Simulation summary

Within r2SCAN, tetragonal uranium rhodium carbide URhC2 (No. 129) is found to have a crystallographic density D_x of 12.01 g/cm3, a decomposition energy (negative if stable) of 205 meV atom⁻¹, a cohesion energy of 6.69 eV/atom and a D(E_F) of 0.10 per eV per atom.
monoclinic barium beryllium bismuth nitride Ba2BeBiN (No. 11) (without spin polarization) was studied in r²SCAN+rVV10, where its crystallographic density D_x equals 4.93 g/cm3 and its cohesion energy equals 4.13 eV/atom.
Within r²SCAN+rVV10, Ba2As (I-42d) is found to have a crystallographic density D_x of 4.73 g/cm3, a decomposition energy (negative if stable) of 17 meV atom⁻¹, a cohesion energy of 3.63 eV/atom and a D(E_F) of 0.18 per eV per atom.
tetragonal sodium manganese cadmium arsenide Na4Mn3CdAs4 (No. 111) was studied in r2SCAN, where its crystallographic density D_x equals 4.33 g/cm3, its decomposition energy (negative if stable) equals 25 meV atom⁻¹ and its cohesion energy equals 2.83 eV/atom.
Within PBE, Os2VGa (Fm-3m) is found to have a crystallographic density D_x of 14.97 g/cm3, a cohesion energy of 6.41 eV/atom and a D(E_F) of 0.26 per eV per atom.
YBeB2 (P63/mmc) was studied in r2SCAN, where its crystallographic density D_x equals 4.10 g/cm3, its cohesion energy equals 5.23 eV/atom and its D(E_F) equals 0.303 per eV per atom.
Within PBE, hexagonal BGd6Sb2 (No. 189) is found to have a crystallographic density D_x of 8.24 g/cm3, a decomposition energy (negative if stable) of 51 meV atom⁻¹, a cohesion energy of 4.35 eV/atom and a D(E_F) of 0.75 per eV per atom.
Within r2SCAN, trigonal magnesium zirconium hydride MgZr2H6 (No. 164) is found to have a crystallographic density D_x of 4.35 g/cm3, a cohesion energy of 3.52 eV/atom and a D(E_F) of 0.14 per eV per atom.
hexagonal barium titanium rhenium oxide Ba2TiReO6 (No. 186) was studied in r2SCAN, where its crystallographic density D_x equals 7.25 g/cm3, its decomposition energy (negative if stable) equals 42 meV atom⁻¹ and its cohesion energy equals 6.17 eV/atom.
orthorhombic potassium beryllium hydride KBeH3 (No. 19) was studied in r²SCAN+rVV10, where its crystallographic density D_x equals 1.31 g/cm3 and its cohesion energy equals 2.68 eV/atom.
Within r2SCAN, monoclinic BC2LuMg (No. 8) is found to have a crystallographic density D_x of 6.01 g/cm3 and a cohesion energy of 5.73 eV/atom.
hexagonal tantalum iridium boride Ta2IrB6 (No. 187) was studied in PBE, where its crystallographic density D_x equals 11.80 g/cm3, its decomposition energy (negative if stable) equals 36 meV atom⁻¹, its cohesion energy equals 7.24 eV/atom and its D(E_F) equals 0.43 per eV per atom.
orthorhombic potassium palladium arsenide KPd5As3 (No. 63) was studied in r2SCAN, where its crystallographic density D_x equals 7.84 g/cm3, its decomposition energy (negative if stable) equals -19 meV atom⁻¹, its cohesion energy equals 3.81 eV/atom and its D(E_F) equals 0.44 per eV per atom.
Within r2SCAN, Th2FeSb2 (Pn-3m) is found to have a crystallographic density D_x of 9.22 g/cm3, a decomposition energy (negative if stable) of 212 meV atom⁻¹, a cohesion energy of 4.99 eV/atom and a D(E_F) of 0.38 per eV per atom.
Within r²SCAN+rVV10, hexagonal LiRh intermetallic (No. 187) is found to have a crystallographic density D_x of 7.02 g/cm3, a cohesion energy of 3.85 eV/atom and a D(E_F) of 0.531 per eV per atom.
Within r2SCAN, trigonal RuOs8Pd intermetallic (No. 156) (without spin polarization) is found to have a crystallographic density D_x of 20.42 g/cm3, a cohesion energy of 7.50 eV/atom and a D(E_F) of 0.61 per eV per atom.